Calculated properties

Compound & Symmetry & Case & Functional & Remark & Fermi contact term of the ¹¹⁹Sn hyperfine interaction [MHz] & ¹¹⁹Sn dipolar hyperfine coupling T (A∥ = a_iso + 2T) [MHz] \\
\hline
rutile SnO2 & P4_2/mnm, No. 136 & F at the O position next to Ga at the Sn position, charge +1, spin 1/2, about Cs symmetry, nucleus: Sn with 6 O at 2.02 to 2.21 Å, 2.21 Å from the atom with the most spin & PBEsol on HSE06 geometries & the isotropic part lacks core polarization & 143 & 4.11 \\